Calculated properties

According to DFT-r2SCAN, CrIr in P4/mmm has a mean density of states in a window of roughly ±0.2 eV centred on EF of 0.832 states/eV per atom and a Fermi-surface average of vF of 4.521 10⁵ m/s.
At the DFT-HSE06 level, InAl4AsSbP3 in Cm shows a formation energy from the elements of -0.52 eV/atom.